Calculations on S substituting for O (site 4 of 8) in TiV2NbO8 (Pm) (1 in 16) with SOGGA11 yield a DOS within ~0.4 eV of EF of 0.321 states/eV per atom, an electron spin polarization in an energy window around EF of 41.16 %, a net spin magnetic moment per cell of 4.556 Bohr magnetons and a largest atomic spin magnetic moment of 1.228 Bohr magnetons.
With r2SCAN+SOC, we obtain for Mo_Hf in HfTi5C3 (No. 12) (1 of 4 replaced) a DOS within ~0.4 eV of EF of 0.585 states/eV per atom.
With r2SCAN, we obtain for Zn_Au (site 2 of 4) in Pt2PdAu9 (No. 123) (1 of 18 replaced) a DOS within ~0.4 eV of EF of 0.332 states/eV per atom.
Calculations on Sr2IrGa2 (No. 12) with HSE12s yield a DOS within ~0.4 eV of EF of 0.557 states/eV per atom.
With PBEsol, we obtain for V_Ni^{0} in MnPdNi2 (No. 123) (32 atoms per supercell) a DOS within ~0.4 eV of EF of 1.186 states/eV per atom, an electron spin polarization in an energy window around EF of 8.21 %, a net spin magnetic moment per cell of 37.47 Bohr magnetons and a largest atomic spin magnetic moment of 3.468 Bohr magnetons.
With PBEsol, we obtain for Ta3W3Mo2 (No. 38) a DOS within ~0.4 eV of EF of 0.558 states/eV per atom.
With LAK, we obtain for Sc4Ru3Ga (No. 166) a DOS within ~0.4 eV of EF of 0.455 states/eV per atom.
Calculations on Mn substituting for Cu (next to 6 Cu and 6 Ir) in Ir3PtCu4 (C2/m) (1 in 16) with PBEsol yield a DOS within ~0.4 eV of EF of 1.054 states/eV per atom, an electron spin polarization in an energy window around EF of 3.63 % and a largest atomic spin magnetic moment of 3.033 Bohr magnetons.
With HSE06, we obtain for V_Pd^{0} (site 4 of 4) in TaPd9Zn2 (No. 123) (48 atoms per supercell) a DOS within ~0.4 eV of EF of 0.456 states/eV per atom.
With rVV10, we obtain for ordered ZrBr2.5Cl0.5 (No. 38) a DOS within ~0.4 eV of EF of 0.682 states/eV per atom.
With SCAN, we obtain for Ni_Fe in ScFeAl5 (No. 123) (1 of 4 replaced) a DOS within ~0.4 eV of EF of 0.371 states/eV per atom.
With mBEEF, we obtain for Sn_Ti in ScTiO (No. 129) (1 of 8 replaced) a DOS within ~0.4 eV of EF of 0.626 states/eV per atom.
With r2SCAN, we obtain for Sn_In in La4AuAg2In (No. 166) (1 of 4 replaced) a DOS within ~0.4 eV of EF of 0.866 states/eV per atom.
With HSEsol, we obtain for substitutional vanadium on the titanium site (12-fold site) in Ti6MnP2 (No. 157) (1 of 18 replaced) (remark: doubtful: the cells may differ in a second way, such as a distortion that only some of them made, so their differences needn't come from the stated change) a DOS within ~0.4 eV of EF of 0.609 states/eV per atom.
With AM05, we obtain for CaPd4In2Sn (No. 166) a DOS within ~0.4 eV of EF of 0.353 states/eV per atom.
Calculations on I_Te in ordered YTe0.5Se0.5 (No. 99) (1 of 8 replaced) with r2SCAN+SOC yield a DOS within ~0.4 eV of EF of 0.477 states/eV per atom.
With r2SCAN, we obtain for V_Rh^{0} (site 2 of 3) in La2Rh4AgAs3 (No. 115) (30 atoms per supercell) a DOS within ~0.4 eV of EF of 0.536 states/eV per atom.
With HLE17, we obtain for LaFe4Al8 (No. 12) a DOS within ~0.4 eV of EF of 0.588 states/eV per atom, an electron spin polarization in an energy window around EF of -43.96 % and a largest atomic spin magnetic moment of 2.260 Bohr magnetons.
Calculations on Bi_Pt in sudovikovite (platinum(IV) selenide) (1 of 9 replaced) with GFN1-xTB (tight binding) (remark: doubtful: it relaxed to a cell whose proportions differ from the given one's by over 8%) yield a DOS within ~0.4 eV of EF of 0.347 states/eV per atom.
With MS1, we obtain for Si substituting for C (site 3 of 3) in Ti8C5 (R-3m) (1 in 10) (remark: doubtful: the average over energy may be far from the value at the Fermi level itself, and can even change the other way) a DOS within ~0.4 eV of EF of 0.494 states/eV per atom.
Calculations on Al_In (11-fold site) in ScAuIn5 (No. 123) (1 of 20 replaced) with SG4 yield a DOS within ~0.4 eV of EF of 0.457 states/eV per atom.
With r2SCAN+D3(BJ), we obtain for ZrMo3S5Te3 (No. 156) a DOS within ~0.4 eV of EF of 0.203 states/eV per atom, an electron spin polarization in an energy window around EF of 24.24 % and a largest atomic spin magnetic moment of 0.340 Bohr magnetons.
With r2SCAN+rVV10, we obtain for WPt9Cu2 (No. 123) a DOS within ~0.4 eV of EF of 0.860 states/eV per atom.
With r2SCAN, we obtain for CoGa2 (Fddd) a DOS within ~0.4 eV of EF of 0.579 states/eV per atom.